PET-OMAD-S+D3(BJ) (machine-learned potential) run on LiPbSb (P4/nmm) finished: minimum optical phonon frequency ω_min at the Γ point (imaginary modes negative) = 40.99 cm^-1, lattice thermal conductivity (κxx + κyy + κzz)/3 at 300 K = 1.453 W m-1 K-1, phonon thermal conductivity perpendicular to the c-axis at 300 K = 1.675 W m-1 K-1, c-axis phonon thermal conductivity κph at T = 300 K = 1.009 W m-1 K-1, direction-averaged lattice contribution to the thermal conductivity at 300 K with every element isotopically pure = 1.474 W m-1 K-1